Calculated properties

We ran ωB97M-V/SMD//B3LYP-D4 with no outer waters on aqueous [VO(HO2)(O2)(H2O)] (roughly pentagonal pyramidal, singlet, ligand bound by 3 O and 1 OH, protonated at coordinated O; ligand, in any protonation state: peroxide) and found that its lowest Wiberg bond order from V to the ligand's O is 0.68, its highest Wiberg bond order from V to the ligand's O is 0.80, its Wiberg bond order from V to the ligand's OH is 0.34, its V–oxo Wiberg bond index is 1.99 and its Wiberg bond index (WBI) of the V–water bond is 0.32.